Simulation summary

NiWSb2 (P63/mmc, hexagonal) / SCAN (remark: doubtful: it includes the strain energy of another functional's geometry) / E_f: 0.24 eV/atom
columbite-type CdNb2O6 / r²SCAN / E_f: -2.66 eV/atom
niggliite (PtSn), strained +3.6% in shear between [11-20] and [1-100] / PET-MAD-S 1.6 (machine-learned potential) / total energy per atom referenced to zero strain: 2.242 meV per atom / τ: 1.039 GPa
BaLi4Sb2 (R-3m) / TASK / theoretical lowest direct bandgap: 2.330 eV
In2S2Te (R3m, rhombohedral), [0001] axis strained uniaxially by -1.5% / rev-vdW-DF2 / density of electronic states g(E) within roughly 0.2 eV on either side of the Fermi level: 0.280 states/eV per atom / total energy per atom referenced to zero strain: 0.668 meV per atom / uniaxial stress (tension positive): -0.483 GPa
Al3NiRu (P3m1, trigonal) / PBEsol / theoretical energy band gap: 0.00 eV
CdZn2BiSb (P-3m1, trigonal), -1.5% (0001) biaxial strain, out-of-plane dimension fixed / PET-OMAD-S (machine-learned potential) / total energy per atom referenced to zero strain: 4.111 meV per atom / half-trace of the in-plane stress tensor (compression negative): -1.844 GPa
Nb3Co8Pt (P3m1, trigonal) / PBEsol / volume: 12.0 A^3/atom
In2AlSe4 (P-42c, tetragonal) / MS-PBEl / density of electronic states g(E) within roughly 0.4 eV on either side of the Fermi level: 0.342 states/eV per atom / relative energy vs. I-42m ordering: 39.55 meV per atom
WTiIr2O8 (Cmm2, orthorhombic), +1% (100) biaxial strain / PET-OMat-S (machine-learned potential) / volume: 11.4 A^3/atom
Au2In (P63/mmc, hexagonal) / PBEsol / volume: 18.6 A^3/atom
TiZnGa2 (P4/mmm) / HSE03 / volume: 15.1 A^3/atom
Ag2ZrWO6 (R3, rhombohedral) / CHGNet 0.3.0+D3(BJ) (machine-learned potential) (remark: without LO-TO splitting) / top zone-centre optical mode: 689 cm^-1
Nb2Co3Zn2 (R-3m, rhombohedral), ferromagnetic / LDA / magnetization M: 0.08 Bohr magnetons per atom
CaBi2HfO6 (R3, rhombohedral) / HSE06 / E_f: -2.31 eV/atom
GeS (Imma, orthorhombic), under an applied pressure of 3 GPa / r2SCAN+D3(BJ) / length of lattice vector a: 3.392 Å / unit cell dimension b: 3.997 Å / c lattice constant: 13.89 Å / mass density: 3.693 g/cc / mean nearest-neighbour distance: 2.219 Å / shortest Ge–X distance (X in the first shell): 2.219 Å [measured: GeS (amorphous) at ambient pressure: density = 3.31 g/cm³ (freshly precipitated powder)]